According to r2SCAN meta-GGA, In3PAsSb in Imm2 has an energy of formation of -0.30 eV per atom.